DFT results

Calculations on a copper-for-gold substitution in Ba2AuZn3 intermetallic in Fmmm (on 1 of 4 sublattice sites) with HSE06 (remark: doubtful: it relaxed to a cell whose proportions differ from the given one's by over 8%) yield an energy of substitution of 1.3 eV.